Formula	Case	Method	Remark	Quadrupole coupling C_Q of ⁷¹Ga [MHz]	Field-gradient asymmetry η
InGaZnO4 in the amorphous state	Ga atom (neighbours O at 1.90, 1.91, 1.91 and 2.01 Å; H at 1.73 Å; nearest metal Zn at 3.05 Å; 1.73 Å from the defect) at an O vacancy holding one H (charge +1; as H on metal; the missing O was bonded to 3 In and 1 Ga; nearest metals Ga at 1.9 Å, In at 2.2 Å, In at 2.4 Å, In at 2.6 Å and Ga at 3.6 Å)	HSE06 on r²SCAN geometries	such values missed their lab check; a learned potential made the glass	20.5	0.21